Computed values

PBE predicts that ordered BaZr0.5Ti0.5O3 (space group P4/mmm) ((001)-plane biaxial strain: -1%) has a lattice constant a of 5.772 Å, a lattice constant c of 4.187 Å, a density of 6.068 g/cm³, a mean distance to the nearest neighbour of 2.194 Å, a shortest distance from Zr to its first shell of neighbours of 2.094 Å and a longest distance from Zr to its first shell of neighbours of 2.105 Å.
mBJ gives ScCu2AlO4 (space group P-3m1) a calculated band gap of 2.1 eV.